First-principles data

When the (110) facet of anatase HfO2 (8.4 Å film) is calculated with GGA-PBEsol, the EA is 2.5 eV. Experiment gives HfO2 (phase not stated) an electron affinity of 2.7 eV. When the (100) facet of CuIn2AsS2 [I-4m2, tetragonal] (8.1 Å film) is calculated with rev-vdW-DF2, the EA is 4.7 eV. We ran r2SCAN meta-GGA on the (001) facet of LaSbO4 [C2/c, monoclinic] (10.2 Å film) and found that its EA is 3.2 eV. We ran HSE06+D3(BJ) on a 2D slab of Pt2SSe3 [Cm, monoclinic] (2 layers) (remark: doubtful: this k-mesh is coarse for a metal) and found that its EA is 4.8 eV. When the (010) facet of Cs2Al2P2S [C2/m, monoclinic] (9.9 Å film) is calculated with DFT-LDA, the EA is 2.4 eV. When the (010) facet of Rb2SnZn2Te4 [C2/m, monoclinic] (6.7 Å film) is calculated with HSE06 hybrid DFT, the EA is 1.7 eV. When the (010) facet of GaTaO4 [Pbcn, orthorhombic] (11.6 Å film) is calculated with r2SCAN meta-GGA, the EA is 3.6 eV. We ran r2SCAN meta-GGA on a neutral vacancy on the chromium sublattice (V_Cr) in a sheet of Cu2CrS4 (28-atom cell) and found that its EA is 5.6 eV. When the (100) facet of CsLiCdTe2 [I-4m2, tetragonal] (11.5 Å film) is calculated with GGA-PBEsol, the EA is 3.0 eV. We ran r2SCAN meta-GGA on the (010) surface of Mg2TaN3 [C2/m] (13.9 Å film) and found that its EA is 4.1 eV. We ran r2SCAN meta-GGA on the (100) facet of YTaN2O [Pnma, orthorhombic] (5.7 Å film) and found that its EA is 2.4 eV. When the (100) surface of Ga2Al3Sb5 [I-4m2] (4.3 Å film) is calculated with HISS, the EA is 3.6 eV. We ran PBEsol+D3 on the (110) facet of Cs5AgBr4 [I4/mmm, tetragonal] (3.6 Å film) and found that its EA is 0.8 eV. When the (100) facet of MgCd4S3Te2 [I-4m2, tetragonal] (8.6 Å film) is calculated with TM, the EA is 4.0 eV. We ran GGA-PBEsol on the (010) facet of K3LaF6 [C2/m, monoclinic] (13.3 Å film) and found that its EA is 1.8 eV. When the (110) facet of CdCN2 [I-42d, tetragonal] (13.8 Å film) is calculated with r²SCAN+D3(BJ), the EA is 3.7 eV. We ran HSE06 hybrid DFT on the (100) facet of HfGeO4 [P4/nbm, tetragonal] (5.1 Å film) and found that its EA is 3.2 eV. When the (100) facet of Li2SrSnSe4 [I-42m, tetragonal] (7.0 Å film) is calculated with TASK, the EA is 3.6 eV. When a 2D slab of ScAlCl6 [R3, rhombohedral] (1 layer) is calculated with rev-vdW-DF2, the EA is 4.3 eV. When the (010) facet of TlCuTiTe3 [P21/m, monoclinic] (7.8 Å film) is calculated with GGA-PBEsol, the EA is 4.3 eV. We ran revTPSS on the (100) facet of InAl4Sb5 [I-4m2, tetragonal] (8.8 Å film) and found that its EA is 4.1 eV. We ran HLE16 on a 2D slab of WMo3Se4Te4 [Cm, monoclinic] (1 layer) (remark: doubtful) and found that its EA is 5.5 eV. When a 2D slab of VSn2S5Se [Cm, monoclinic] (2 layers) is calculated with r²SCAN+D3(BJ) (remark: doubtful), the EA is 6.2 eV. We ran BLYP on the (11-20) facet of MgCd2Zn2Se5 [R3m, rhombohedral] (4.1 Å film) and found that its EA is 3.2 eV.